Relaxed structures from a DFT study of Rh(acac)(CO) adsorbed on Rh(100)

They can include metastable forms and reference structures, such as a clean host or a free molecule. Learned potentials proposed many of the starting structures, and made any amorphous part.

A slab (C6H7O3Rh126), relaxed in rev-vdW-DF2 with the first 75 atoms held:
142
Lattice="13.4753 0 0 0 13.4753 0 0 0 25" pbc="T T F"
Rh 0 0 6
Rh 2.695 0 6
Rh 5.39 0 6
Rh 8.085 0 6
Rh 10.78 0 6
Rh 0 2.695 6
Rh 2.695 2.695 6
Rh 5.39 2.695 6
Rh 8.085 2.695 6
Rh 10.78 2.695 6
Rh 0 5.39 6
Rh 2.695 5.39 6
Rh 5.39 5.39 6
Rh 8.085 5.39 6
Rh 10.78 5.39 6
Rh 0 8.085 6
Rh 2.695 8.085 6
Rh 5.39 8.085 6
Rh 8.085 8.085 6
Rh 10.78 8.085 6
Rh 0 10.78 6
Rh 2.695 10.78 6
Rh 5.39 10.78 6
Rh 8.085 10.78 6
Rh 10.78 10.78 6
Rh 1.348 1.348 7.906
Rh 4.043 1.348 7.906
Rh 6.738 1.348 7.906
Rh 9.433 1.348 7.906
Rh 12.128 1.348 7.906
Rh 1.348 4.043 7.906
Rh 4.043 4.043 7.906
Rh 6.738 4.043 7.906
Rh 9.433 4.043 7.906
Rh 12.128 4.043 7.906
Rh 1.348 6.738 7.906
Rh 4.043 6.738 7.906
Rh 6.738 6.738 7.906
Rh 9.433 6.738 7.906
Rh 12.128 6.738 7.906
Rh 1.348 9.433 7.906
Rh 4.043 9.433 7.906
Rh 6.738 9.433 7.906
Rh 9.433 9.433 7.906
Rh 12.128 9.433 7.906
Rh 1.348 12.128 7.906
Rh 4.043 12.128 7.906
Rh 6.738 12.128 7.906
Rh 9.433 12.128 7.906
Rh 12.128 12.128 7.906
Rh 0 0 9.811
Rh 2.695 0 9.811
Rh 5.39 0 9.811
Rh 8.085 0 9.811
Rh 10.78 0 9.811
Rh 0 2.695 9.811
Rh 2.695 2.695 9.811
Rh 5.39 2.695 9.811
Rh 8.085 2.695 9.811
Rh 10.78 2.695 9.811
Rh 0 5.39 9.811
Rh 2.695 5.39 9.811
Rh 5.39 5.39 9.811
Rh 8.085 5.39 9.811
Rh 10.78 5.39 9.811
Rh 0 8.085 9.811
Rh 2.695 8.085 9.811
Rh 5.39 8.085 9.811
Rh 8.085 8.085 9.811
Rh 10.78 8.085 9.811
Rh 0 10.78 9.811
Rh 2.695 10.78 9.811
Rh 5.39 10.78 9.811
Rh 8.085 10.78 9.811
Rh 10.78 10.78 9.811
Rh 6.749 1.344 11.742
Rh 9.451 1.342 11.744
Rh 12.122 1.337 11.742
Rh 1.344 1.354 11.722
Rh 4.035 1.351 11.72
Rh 1.352 4.046 11.728
Rh 6.737 4.047 11.736
Rh 9.419 4.029 11.739
Rh 12.126 4.043 11.723
Rh 1.349 6.738 11.728
Rh 4.042 6.738 11.729
Rh 6.734 6.749 11.729
Rh 9.431 6.733 11.72
Rh 12.129 6.739 11.725
Rh 1.346 9.431 11.725
Rh 4.044 9.435 11.723
Rh 6.755 9.448 11.749
Rh 9.431 9.428 11.734
Rh 12.116 9.44 11.744
Rh 1.352 12.127 11.719
Rh 4.048 12.138 11.726
Rh 6.734 12.119 11.723
Rh 9.433 12.121 11.725
Rh 12.13 12.122 11.735
Rh 4.058 4.031 11.752
Rh 0.034 0.007 13.546
Rh 8.122 0.009 13.547
Rh 5.359 10.787 13.546
Rh 2.694 13.471 13.549
Rh 10.827 0.014 13.618
Rh 2.675 2.695 13.553
Rh 8.096 2.712 13.597
Rh 10.788 2.725 13.559
Rh 13.469 2.704 13.557
Rh 2.691 5.395 13.556
Rh 5.39 5.42 13.554
Rh 8.09 5.402 13.558
Rh 10.779 5.393 13.556
Rh 13.473 5.391 13.554
Rh 2.697 8.091 13.555
Rh 5.391 8.101 13.557
Rh 8.086 8.075 13.554
Rh 10.779 8.065 13.55
Rh 13.473 8.085 13.553
Rh 0.022 10.779 13.552
Rh 2.692 10.78 13.556
Rh 10.789 10.772 13.63
Rh 5.351 13.461 13.57
Rh 5.348 2.752 13.702
Rh 8.044 10.79 13.69
Rh 6.691 1.193 15.399
O 10.812 12.879 15.535
C 9.3 10.966 15.607
C 10.649 11.566 15.647
O 8.093 13.059 15.574
C 5.545 2.762 15.665
C 8.043 11.702 15.677
H 9.256 9.962 16.039
H 5.947 11.538 16.138
H 12.697 11.147 16.176
H 11.576 9.783 16.499
H 6.901 10.077 16.549
C 11.683 10.876 16.515
C 6.916 11.175 16.526
O 5.194 3.349 16.629
H 11.569 11.234 17.554
H 7.031 11.554 17.558

A slab (C6H7O3Rh126), relaxed in rev-vdW-DF2 with the first 75 atoms held:
142
Lattice="13.4753 0 0 0 13.4753 0 0 0 25" pbc="T T F"
Rh 0 0 6
Rh 2.695 0 6
Rh 5.39 0 6
Rh 8.085 0 6
Rh 10.78 0 6
Rh 0 2.695 6
Rh 2.695 2.695 6
Rh 5.39 2.695 6
Rh 8.085 2.695 6
Rh 10.78 2.695 6
Rh 0 5.39 6
Rh 2.695 5.39 6
Rh 5.39 5.39 6
Rh 8.085 5.39 6
Rh 10.78 5.39 6
Rh 0 8.085 6
Rh 2.695 8.085 6
Rh 5.39 8.085 6
Rh 8.085 8.085 6
Rh 10.78 8.085 6
Rh 0 10.78 6
Rh 2.695 10.78 6
Rh 5.39 10.78 6
Rh 8.085 10.78 6
Rh 10.78 10.78 6
Rh 1.348 1.348 7.906
Rh 4.043 1.348 7.906
Rh 6.738 1.348 7.906
Rh 9.433 1.348 7.906
Rh 12.128 1.348 7.906
Rh 1.348 4.043 7.906
Rh 4.043 4.043 7.906
Rh 6.738 4.043 7.906
Rh 9.433 4.043 7.906
Rh 12.128 4.043 7.906
Rh 1.348 6.738 7.906
Rh 4.043 6.738 7.906
Rh 6.738 6.738 7.906
Rh 9.433 6.738 7.906
Rh 12.128 6.738 7.906
Rh 1.348 9.433 7.906
Rh 4.043 9.433 7.906
Rh 6.738 9.433 7.906
Rh 9.433 9.433 7.906
Rh 12.128 9.433 7.906
Rh 1.348 12.128 7.906
Rh 4.043 12.128 7.906
Rh 6.738 12.128 7.906
Rh 9.433 12.128 7.906
Rh 12.128 12.128 7.906
Rh 0 0 9.811
Rh 2.695 0 9.811
Rh 5.39 0 9.811
Rh 8.085 0 9.811
Rh 10.78 0 9.811
Rh 0 2.695 9.811
Rh 2.695 2.695 9.811
Rh 5.39 2.695 9.811
Rh 8.085 2.695 9.811
Rh 10.78 2.695 9.811
Rh 0 5.39 9.811
Rh 2.695 5.39 9.811
Rh 5.39 5.39 9.811
Rh 8.085 5.39 9.811
Rh 10.78 5.39 9.811
Rh 0 8.085 9.811
Rh 2.695 8.085 9.811
Rh 5.39 8.085 9.811
Rh 8.085 8.085 9.811
Rh 10.78 8.085 9.811
Rh 0 10.78 9.811
Rh 2.695 10.78 9.811
Rh 5.39 10.78 9.811
Rh 8.085 10.78 9.811
Rh 10.78 10.78 9.811
Rh 1.35 1.347 11.732
Rh 4.028 1.334 11.745
Rh 9.441 1.349 11.729
Rh 6.739 1.353 11.722
Rh 1.345 4.047 11.74
Rh 6.735 4.043 11.731
Rh 9.436 4.038 11.726
Rh 4.031 4.056 11.747
Rh 12.137 4.052 11.741
Rh 1.337 6.743 11.75
Rh 4.051 6.743 11.72
Rh 6.741 6.733 11.726
Rh 9.426 6.732 11.721
Rh 12.13 6.738 11.742
Rh 1.357 9.425 11.712
Rh 4.033 9.442 11.741
Rh 6.733 9.435 11.721
Rh 9.417 9.433 11.716
Rh 12.11 9.424 11.709
Rh 1.347 12.129 11.733
Rh 4.039 12.128 11.738
Rh 6.737 12.129 11.723
Rh 9.429 12.129 11.722
Rh 12.124 12.128 11.733
Rh 12.156 1.322 11.764
Rh 5.412 0.004 13.547
Rh 2.7 2.687 13.549
Rh 5.403 8.093 13.548
Rh 10.733 8.086 13.538
Rh 10.756 10.776 13.546
Rh 2.747 0.015 13.607
Rh 8.09 -0.001 13.553
Rh 5.397 2.693 13.556
Rh 8.088 2.694 13.555
Rh 10.781 2.693 13.56
Rh 13.473 2.696 13.56
Rh 5.402 5.393 13.555
Rh 8.094 5.388 13.557
Rh 10.77 5.38 13.559
Rh 13.459 5.378 13.605
Rh 2.752 8.092 13.555
Rh 8.074 8.086 13.554
Rh 13.372 8.096 13.602
Rh 2.707 10.748 13.647
Rh 13.46 10.729 13.558
Rh 5.408 10.782 13.557
Rh 8.08 10.78 13.556
Rh 10.774 13.467 13.557
Rh 13.448 13.451 13.634
Rh 2.73 5.338 13.709
O 1.457 13.025 15.273
Rh 1.424 6.968 15.384
C 0.342 10.113 15.545
C 2.348 5.252 15.647
O 0.199 8.729 15.558
C 1.749 10.59 15.588
C 2.181 11.965 15.652
H 2.427 9.892 16.105
H 11.792 10.431 16.235
H 3.825 13.238 16.256
H 12.856 11.864 16.401
C 12.813 10.769 16.473
O 2.551 4.575 16.595
H 4.09 11.495 16.57
C 3.343 12.299 16.56
H 13.039 10.47 17.513
H 2.953 12.431 17.585

A slab (C6H7O3Rh126), relaxed in rev-vdW-DF2 with the first 75 atoms held:
142
Lattice="13.4753 0 0 0 13.4753 0 0 0 25" pbc="T T F"
Rh 0 0 6
Rh 2.695 0 6
Rh 5.39 0 6
Rh 8.085 0 6
Rh 10.78 0 6
Rh 0 2.695 6
Rh 2.695 2.695 6
Rh 5.39 2.695 6
Rh 8.085 2.695 6
Rh 10.78 2.695 6
Rh 0 5.39 6
Rh 2.695 5.39 6
Rh 5.39 5.39 6
Rh 8.085 5.39 6
Rh 10.78 5.39 6
Rh 0 8.085 6
Rh 2.695 8.085 6
Rh 5.39 8.085 6
Rh 8.085 8.085 6
Rh 10.78 8.085 6
Rh 0 10.78 6
Rh 2.695 10.78 6
Rh 5.39 10.78 6
Rh 8.085 10.78 6
Rh 10.78 10.78 6
Rh 1.348 1.348 7.906
Rh 4.043 1.348 7.906
Rh 6.738 1.348 7.906
Rh 9.433 1.348 7.906
Rh 12.128 1.348 7.906
Rh 1.348 4.043 7.906
Rh 4.043 4.043 7.906
Rh 6.738 4.043 7.906
Rh 9.433 4.043 7.906
Rh 12.128 4.043 7.906
Rh 1.348 6.738 7.906
Rh 4.043 6.738 7.906
Rh 6.738 6.738 7.906
Rh 9.433 6.738 7.906
Rh 12.128 6.738 7.906
Rh 1.348 9.433 7.906
Rh 4.043 9.433 7.906
Rh 6.738 9.433 7.906
Rh 9.433 9.433 7.906
Rh 12.128 9.433 7.906
Rh 1.348 12.128 7.906
Rh 4.043 12.128 7.906
Rh 6.738 12.128 7.906
Rh 9.433 12.128 7.906
Rh 12.128 12.128 7.906
Rh 0 0 9.811
Rh 2.695 0 9.811
Rh 5.39 0 9.811
Rh 8.085 0 9.811
Rh 10.78 0 9.811
Rh 0 2.695 9.811
Rh 2.695 2.695 9.811
Rh 5.39 2.695 9.811
Rh 8.085 2.695 9.811
Rh 10.78 2.695 9.811
Rh 0 5.39 9.811
Rh 2.695 5.39 9.811
Rh 5.39 5.39 9.811
Rh 8.085 5.39 9.811
Rh 10.78 5.39 9.811
Rh 0 8.085 9.811
Rh 2.695 8.085 9.811
Rh 5.39 8.085 9.811
Rh 8.085 8.085 9.811
Rh 10.78 8.085 9.811
Rh 0 10.78 9.811
Rh 2.695 10.78 9.811
Rh 5.39 10.78 9.811
Rh 8.085 10.78 9.811
Rh 10.78 10.78 9.811
Rh 1.351 1.344 11.742
Rh 6.741 1.341 11.743
Rh 9.427 1.344 11.736
Rh 12.128 1.347 11.729
Rh 4.04 1.354 11.727
Rh 1.345 4.041 11.728
Rh 6.743 4.045 11.721
Rh 9.436 4.041 11.728
Rh 12.128 4.043 11.731
Rh 4.04 4.051 11.72
Rh 1.346 6.742 11.729
Rh 4.039 6.738 11.72
Rh 6.746 6.729 11.723
Rh 9.435 6.743 11.734
Rh 12.128 6.738 11.73
Rh 1.363 9.44 11.75
Rh 4.04 9.435 11.731
Rh 6.742 9.419 11.709
Rh 12.132 9.434 11.732
Rh 1.352 12.127 11.746
Rh 4.039 12.123 11.718
Rh 6.738 12.141 11.745
Rh 9.428 12.131 11.746
Rh 12.132 12.125 11.731
Rh 9.421 9.447 11.754
Rh 5.389 2.741 13.539
Rh 5.388 8.063 13.539
Rh 5.392 10.709 13.508
Rh 10.783 0.007 13.559
Rh 13.465 0.001 13.56
Rh 5.389 0.096 13.584
Rh 0.003 2.69 13.556
Rh 2.695 2.71 13.554
Rh 8.093 2.699 13.56
Rh 10.782 2.694 13.558
Rh 0.003 5.389 13.557
Rh 2.696 5.391 13.556
Rh 5.39 5.398 13.552
Rh 8.086 5.38 13.559
Rh 10.78 5.389 13.557
Rh 0.001 8.087 13.558
Rh 2.695 8.069 13.561
Rh 8.081 8.071 13.556
Rh 10.785 8.082 13.558
Rh 0.006 10.782 13.56
Rh 10.809 10.78 13.561
Rh 2.722 13.446 13.626
Rh 8.083 13.472 13.618
Rh 2.741 10.777 13.654
Rh 8.137 10.75 13.703
Rh 6.468 12.003 15.405
O 4.821 13.304 15.546
C 3.48 12.974 15.603
C 8.19 11.076 15.666
C 3.127 11.527 15.685
H 2.085 11.393 16.014
H 2.953 1.478 16.311
C 4.006 10.57 16.357
H 1.647 0.266 16.486
C 2.733 0.426 16.545
H 2.354 9.176 16.597
O 5.245 10.717 16.575
O 8.885 10.847 16.591
H 3.996 8.453 16.68
C 3.384 9.328 16.942
H 3.064 0.226 17.581
H 3.392 9.417 18.041

A slab (C6H7O3Rh126), relaxed in rev-vdW-DF2 with the first 75 atoms held:
142
Lattice="13.4753 0 0 0 13.4753 0 0 0 25" pbc="T T F"
Rh 0 0 6
Rh 2.695 0 6
Rh 5.39 0 6
Rh 8.085 0 6
Rh 10.78 0 6
Rh 0 2.695 6
Rh 2.695 2.695 6
Rh 5.39 2.695 6
Rh 8.085 2.695 6
Rh 10.78 2.695 6
Rh 0 5.39 6
Rh 2.695 5.39 6
Rh 5.39 5.39 6
Rh 8.085 5.39 6
Rh 10.78 5.39 6
Rh 0 8.085 6
Rh 2.695 8.085 6
Rh 5.39 8.085 6
Rh 8.085 8.085 6
Rh 10.78 8.085 6
Rh 0 10.78 6
Rh 2.695 10.78 6
Rh 5.39 10.78 6
Rh 8.085 10.78 6
Rh 10.78 10.78 6
Rh 1.348 1.348 7.906
Rh 4.043 1.348 7.906
Rh 6.738 1.348 7.906
Rh 9.433 1.348 7.906
Rh 12.128 1.348 7.906
Rh 1.348 4.043 7.906
Rh 4.043 4.043 7.906
Rh 6.738 4.043 7.906
Rh 9.433 4.043 7.906
Rh 12.128 4.043 7.906
Rh 1.348 6.738 7.906
Rh 4.043 6.738 7.906
Rh 6.738 6.738 7.906
Rh 9.433 6.738 7.906
Rh 12.128 6.738 7.906
Rh 1.348 9.433 7.906
Rh 4.043 9.433 7.906
Rh 6.738 9.433 7.906
Rh 9.433 9.433 7.906
Rh 12.128 9.433 7.906
Rh 1.348 12.128 7.906
Rh 4.043 12.128 7.906
Rh 6.738 12.128 7.906
Rh 9.433 12.128 7.906
Rh 12.128 12.128 7.906
Rh 0 0 9.811
Rh 2.695 0 9.811
Rh 5.39 0 9.811
Rh 8.085 0 9.811
Rh 10.78 0 9.811
Rh 0 2.695 9.811
Rh 2.695 2.695 9.811
Rh 5.39 2.695 9.811
Rh 8.085 2.695 9.811
Rh 10.78 2.695 9.811
Rh 0 5.39 9.811
Rh 2.695 5.39 9.811
Rh 5.39 5.39 9.811
Rh 8.085 5.39 9.811
Rh 10.78 5.39 9.811
Rh 0 8.085 9.811
Rh 2.695 8.085 9.811
Rh 5.39 8.085 9.811
Rh 8.085 8.085 9.811
Rh 10.78 8.085 9.811
Rh 0 10.78 9.811
Rh 2.695 10.78 9.811
Rh 5.39 10.78 9.811
Rh 8.085 10.78 9.811
Rh 10.78 10.78 9.811
Rh 6.735 1.345 11.726
Rh 9.435 1.345 11.726
Rh 1.348 1.351 11.734
Rh 4.034 1.362 11.741
Rh 12.137 1.362 11.741
Rh 1.348 4.036 11.728
Rh 4.038 4.047 11.735
Rh 6.742 4.039 11.715
Rh 9.428 4.039 11.715
Rh 12.133 4.047 11.736
Rh 4.042 6.731 11.727
Rh 6.742 6.746 11.717
Rh 9.428 6.746 11.717
Rh 12.129 6.731 11.728
Rh 1.348 9.438 11.733
Rh 4.031 9.418 11.746
Rh 6.734 9.435 11.729
Rh 9.436 9.435 11.729
Rh 12.14 9.418 11.746
Rh 1.348 12.138 11.715
Rh 4.044 12.13 11.723
Rh 6.738 12.128 11.728
Rh 9.432 12.128 11.728
Rh 12.127 12.13 11.723
Rh 1.348 6.725 11.77
Rh 5.438 5.397 13.533
Rh 8.085 5.391 13.548
Rh 10.732 5.397 13.533
Rh 0.001 13.471 13.549
Rh 2.694 13.471 13.549
Rh 5.385 0 13.553
Rh 8.085 0.004 13.554
Rh 10.785 0 13.553
Rh 5.415 2.695 13.551
Rh 8.085 2.697 13.554
Rh 10.755 2.695 13.551
Rh 2.807 5.385 13.611
Rh 13.364 5.385 13.611
Rh 5.395 8.092 13.556
Rh 8.085 8.087 13.557
Rh 10.775 8.092 13.556
Rh 2.707 10.819 13.55
Rh 5.393 10.784 13.554
Rh 8.085 10.78 13.554
Rh 10.777 10.784 13.554
Rh 13.464 10.819 13.55
Rh 2.72 2.694 13.658
Rh 13.449 2.694 13.658
Rh 2.703 8.149 13.675
Rh 13.468 8.149 13.675
C 1.348 8.51 15.263
Rh 1.348 6.542 15.353
C 1.349 2.829 15.624
O 2.79 4.82 15.601
O 13.383 4.82 15.601
C 0.043 3.474 15.679
C 2.655 3.475 15.679
H 1.349 1.809 16.016
H 4.732 3.137 16.148
O 1.349 9.335 16.137
H 11.442 3.138 16.154
H 3.673 1.729 16.483
H 12.501 1.728 16.483
C 3.737 2.825 16.512
C 12.437 2.824 16.514
H 3.641 3.165 17.558
H 12.537 3.163 17.561
